DFT results

At the r²SCAN+rVV10 level, an O atom (in C6O6W; bonded to C; 3.0 Å above the adsorbate-free surface's top heavy atom; one of 4 alike) of reacted W(CO)6 (inserted into a surface Si-N bond) on amorphous Si3N4 with NH2 and NH surface densities of 4.3 and 4.3 nm⁻², respectively (coverage 0.86 per nm²) (remark: one small patch, and a learned potential made the glass; the surface is metastable, as it has a lower form; other products may be lower) shows a d_O-C of 1.15 angstrom.
At the r²SCAN+rVV10 level, an O atom (bonded to C, and to Ru of the surface; one of 3 alike) of intact adsorbed W(CO)6 on bare Ru(0001) (coverage 0.99 per nm²) (remark: at best metastable, as a reacted form is lower) shows a d_O-C of 1.24 angstrom, a length of the O-Ru bond to the substrate of 2.20 angstrom and a height z (z = 0 at the top heavy atom of the adsorbate-free surface) of 2.1 angstrom.
At the r²SCAN+rVV10 level, an O atom (in C3CoNO4; bonded to C; one of 3 alike) of reacted Co(CO)3(NO) (inserted into a surface Si-Si bond) on Si(100)-(2×1), with one H on each dimer atom (coverage 0.85 per nm²) (remark: other products may be lower) shows a d_O-C of 1.14 angstrom and a height z (z = 0 at the top heavy atom of the adsorbate-free surface) of 4.1 angstrom.
At the r²SCAN+rVV10 level, an O atom (bonded to C, and to Al of the surface) of intact adsorbed benzaldehyde on amorphous Al2O3 with a surface OH density of 7.2 nm⁻² (coverage 0.90 per nm²) (remark: one small patch, and a learned potential made the glass; the surface is metastable, as it has a lower form) shows a d_O-C of 1.24 angstrom, a length of the O-Al bond to the substrate of 2.00 angstrom and a height z (z = 0 at the top heavy atom of the adsorbate-free surface) of 0.0 angstrom.
At the r²SCAN+rVV10 level, an O atom (in C3H9O3Si; bonded to C and Si; accepting an H bond from O) of the adsorbed product of the step O-H* + SiPh(OMe)3 → O-Si(OMe)3* + C6H6 on amorphous SiO2 with a surface OH density of 4.1 nm⁻² (coverage 0.69 per nm²) (remark: one small patch, and a learned potential made the glass; the surface is metastable, as it has a lower form; the product may have lower forms) shows a d_O-C of 1.44 angstrom, a d_O-Si of 1.64 angstrom, a H-bond distance as acceptor, measured to the H on the donor O of 1.76 angstrom and a height z (z = 0 at the top heavy atom of the adsorbate-free surface) of 0.7 angstrom.
At the r²SCAN+rVV10 level, an O atom (in CO; bonded to C) of reacted Mo(CO)6 (split into C5MoO5 (on Al and Ni) and CO (on Ni)) on pristine NiAl(110) (coverage 1.08 per nm²) (remark: other products may be lower) shows a d_O-C of 1.15 angstrom and a height z (z = 0 at the top heavy atom of the adsorbate-free surface) of 2.9 angstrom.
At the r²SCAN+rVV10 level, an O atom (in CHO2; bonded to C, and to Hf of the surface; one of 2 alike) of reacted HCOOH (split into CHO2 (on Hf) and H (on O)) on bare monoclinic HfO2(-111) (coverage 0.76 per nm²) (remark: other products may be lower) shows a d_O-C of 1.26 angstrom, a length of the O-Hf bond to the substrate of 2.17 angstrom and a height z (z = 0 at the top heavy atom of the adsorbate-free surface) of 0.8 angstrom.
According to r²SCAN+rVV10, an O atom (bonded to C and Bi; one of 3 alike) of gaseous tris(tert-butoxo)bismuth (Bi(OtBu)3) (isolated molecule) has a d_O-C of 1.44 angstrom and a d_O-Bi of 2.05 angstrom.
At the r²SCAN+rVV10 level, an O atom (in C5HF6O2; bonded to C, and to Ti of the surface; one of 2 alike) of reacted hexafluoroacetylacetone (enol) (split into C5HF6O2 (on Ti) and H (on O)) on pristine (101) facet of anatase TiO2 (coverage 0.86 per nm²) (remark: other products may be lower) shows a d_O-C of 1.26 angstrom, a length of the O-Ti bond to the substrate of 2.06 angstrom and a height z (z = 0 at the top heavy atom of the adsorbate-free surface) of 1.2 angstrom.
At the r²SCAN+rVV10 level, an O atom (bonded to C, and to Si and Ti of the surface) of intact adsorbed CF3COOH on bare, unpassivated (001) surface of the C54 polymorph of TiSi2 (coverage 0.64 per nm²) (remark: the thin slab distorts; the surface is metastable, as it has a lower form) shows a d_O-C of 1.40 angstrom, a length of the O-Si bond to the substrate of 1.84 angstrom, a length of the O-Ti bond to the substrate of 2.32 angstrom and a height z (z = 0 at the top heavy atom of the adsorbate-free surface) of 1.5 angstrom.
According to r²SCAN+rVV10, an O atom (bonded to C) of gaseous butanal (isolated molecule) has a d_O-C of 1.20 angstrom.
According to r²SCAN+rVV10, an O atom (in CO; bonded to C) of reacted CoCp(CO)2 (split into C6H5CoO (on Ir) and CO (on Ir)) on Ir(111) slab with a p(2×2) array of O adatoms in threefold fcc positions (¼ monolayer) (coverage 0.98 per nm²) (remark: other products may be lower) has a d_O-C of 1.15 angstrom and a height z (z = 0 at the top heavy atom of the adsorbate-free surface) of 1.9 angstrom.
According to r²SCAN+rVV10, an O atom (bonded to C and Nb; one of 5 alike) of gaseous pentaethoxoniobium (Nb(OEt)5) (isolated molecule) has a d_O-C of 1.40 angstrom and a d_O-Nb of 1.91 angstrom.
According to r²SCAN+rVV10, an O atom (in CH3O; bonded to C, and to 3 Mo of the surface) of reacted MeOH (split into CH3O (on Mo) and H (on Mo)) on bare (110)-oriented molybdenum surface (coverage 0.89 per nm²) (remark: other products may be lower) has a d_O-C of 1.44 angstrom, a closest O–Mo contact distance to the surface of 2.11 angstrom, a length of the longest bond from oxygen to surface molybdenum of 2.21 angstrom and a height z (z = 0 at the top heavy atom of the adsorbate-free surface) of 1.4 angstrom.
At the r²SCAN+rVV10 level, an O atom (in CO; bonded to C; one of 2 alike) of reacted W(CO)6 (split into C4O4W (on Rh) and 2 × CO (on Rh)) on bare Rh(111) (coverage 1.01 per nm²) (remark: other products may be lower) shows a d_O-C of 1.18 angstrom and a height z (z = 0 at the top heavy atom of the adsorbate-free surface) of 2.6 angstrom.
At the r²SCAN+rVV10 level, an O atom (in CHO2; bonded to C, and to Ti of the surface; one of 2 alike) of reacted HCOOH (split into CHO2 (on Ti) and H (on N)) on bare TiN(100) (coverage 0.86 per nm²) (remark: other products may be lower) shows a d_O-C of 1.26 angstrom, a length of the O-Ti bond to the substrate of 2.14 angstrom and a height z (z = 0 at the top heavy atom of the adsorbate-free surface) of 2.1 angstrom.